First-principles data

DFT-r2SCAN run on tetragonal intermetallic BaTl₂In₂ (space group I4/mmm, #139) finished: highest Γ-point phonon frequency without LO–TO splitting = 156 cm^-1, lowest optic-mode frequency ω_opt,min = 26 cm^-1, frequency of Ba vibrating in phase with its periodic images = 53 cm^-1